Pnnm Pd2B(010) on I4/mmm Ca4Bi2O(001) by r2SCAN+rVV10 (remark: this method failed a lab check: work of separation) -> work of separation 1.72 J/m²
MoₓW₁₋ₓSe₂ (x = 0.75)/MoS₂ bilayer by HSE06 with r2SCAN's spin-orbit shift -> calculated lower sheet's gap 2.07 eV, calculated upper sheet's gap 1.78 eV
VH₂(111)/MoSe₂(0001) by r2SCAN+rVV10 -> shortest distance across 3.00 Å, interface dipole -0.131 eV
Pd(111)/Mn₂Au(110) by r2SCAN+rVV10 -> work of separation 4.27 J/m², shortest distance across 2.62 Å, contact potential 0.626 eV
P63/mmc Sr(0001) on P63/mmc SrAgP(0001) by r2SCAN+rVV10 -> shortest distance across 3.11 Å, interface dipole -1.52 eV
Cu₃NbSe₄(110)/Mg₂Sn(110) by r2SCAN+rVV10 with HSE06 band edges -> valence offset (film less substrate) -1.51 eV, conduction offset (film less substrate) 0.598 eV
Ba2CaP2 in Cmcm by r2SCAN+rVV10 -> net moment 0.0 μB/atom
In(110)/TeO₂(101) interface by r2SCAN+rVV10 with HSE06 band edges (remark: this method failed a lab check: a barrier's change between two metals on one substrate) -> electron barrier 1.47 eV, hole barrier 2.66 eV
Pd contact to CdSe(101̄0) by r2SCAN with HSE06 band edges (remark: this method failed a lab check: a barrier's change between two contacts on one III–V crystal; this method failed a lab check: a barrier's change between two nitrides or other such compounds on Si or Ge) -> electron barrier 0.128 eV, hole barrier 1.29 eV; vs experiment: Pd on CdSe: Schottky barrier for electrons 0.42 eV (n-type)
ZrSeS/WSTe bilayer by r2SCAN+rVV10 with HSE06 band edges (remark: unreliable, as it has next to no gap) -> electron barrier from the lower sheet into the upper -1.39 eV
Y contact to Si(110) by r2SCAN with HSE06 band edges -> electron barrier 0.289 eV, hole barrier 0.830 eV; vs experiment: Y on Si: Schottky barrier for electrons 0.4 eV (n-type), Schottky barrier for holes 0.7 eV (p-type)
F-43m GaAs(110) on Pmc21 ScAlN2(110) [wurtzite (10-10)] by r2SCAN+rVV10 -> work of separation 1.06 J/m², shortest distance across 1.92 Å, interface dipole 1.80 eV